DFT results

The (110) surface of MgZr2Ir3 (space group P4/mmm) (9.3 Å film) was studied in rMS-RPBEl, where its vacuum work function equals 4.2 eV.
The (010) facet of BaGa₂Ge₂ (barium gallium germanide) (space group Cmcm, no. 63) (slab thickness = 10.7 Å) was studied in HSEsol (remark: doubtful: it includes the strain energy of another functional's geometry), where its specific surface energy equals 0.8 J/m^2.
Within r²SCAN, the (100) facet of CdK₂GeSe₄ (space group I4̄, no. 82) (slab thickness = 7.5 Å) is found to have a CBM depth below vacuum of 3.7 eV.
Within HSE, the (110) facet of Rb₃BAs₂ (space group C2/c, no. 15) (slab thickness = 19.5 Å) is found to have a specific surface energy of 0.2 J/m^2.
The (100) facet of CsCo₂P₂ (cesium cobalt phosphide) (space group I4/mmm, no. 139) (slab thickness = 3.6 Å) was studied in LDA, where its electronic DOS in a window of about ±0.2 eV centered on the Fermi energy equals 1.115 states/eV per atom.
The V(Se) (q = 0) defect in MnCuSeTe (space group Cm, no. 8) (32 atoms per supercell) was studied in SOGGA, where its electronic DOS in a window of about ±0.4 eV centered on the Fermi energy equals 0.543 states/eV per atom, its near-EF spin polarization equals 0.85 %, its net magnetic moment of the simulation cell (spin only) equals 0.549 Bohr magnetons and its largest single-site spin moment (m_max) equals 4.079 Bohr magnetons.
The (101̄0) facet of LaRuZn intermetallic (space group P6̄2m, no. 189) (slab thickness = 6.0 Å) was studied in r2SCAN+rVV10+SOC, where its specific surface energy equals 1.4 J/m^2.
The V(Ta) (q = 0) defect in HfZrTa₄ intermetallic (space group F4̄3m, no. 216) (24 atoms per supercell) was studied in r²SCAN, where its mean outward displacement of first-shell atoms from the defect site equals -0.364 Å and its maximum displacement of a host atom from its unrelaxed position equals 0.451 Å.
Mo2ReSSe5 (space group Cm) was studied in optB88-vdW, where its electronic DOS in a window of about ±0.2 eV centered on the Fermi energy equals 0.533 states/eV per atom.
Si₅C₇ (space group Pmm2, no. 25) was studied in r2SCAN+D3(BJ), where its electronic DOS in a window of about ±0.4 eV centered on the Fermi energy equals 0.107 states/eV per atom.
Within r²SCAN, a thin (001)-oriented layer of La₈PdSn₂ intermetallic (about 13 Å thick, orientation given in the ordered crystal's axes, with lutetium in place of the outermost lanthanum) is found to have a vacuum work function of 3.2 eV.
The (010) facet of ZrTiNbN₃ (zirconium titanium niobium nitride) (space group C2/c, no. 15) (slab thickness = 14.0 Å) was studied in r²SCAN, where its calculated band gap equals 0.0 eV.
Within GGA-PBEsol, the Ag(Pt) defect (site 2 of 4) in Ti₂Pt₉Pd intermetallic (space group P4/mmm, no. 123) (1 in every 18 substituted) is found to have a substitutional energy of 1.0 eV.
Within vdW-DF, Ba2LaNbO6 (space group C2/m) is found to have a calculated widest gap in the density of states around EF of 3.188 eV and a calculated HOMO-LUMO gap of 3.188 eV.
Fe substituting for Os in OsClBr3 (space group Cc) (1 in 6) was studied in rVV10, where its substitutional energy equals -1.4 eV.
The (110) facet of Ta₂WMn intermetallic (space group P4/mmm, no. 123) (slab thickness = 11.0 Å) was studied in TASK, where its calculated band gap equals 0.0 eV.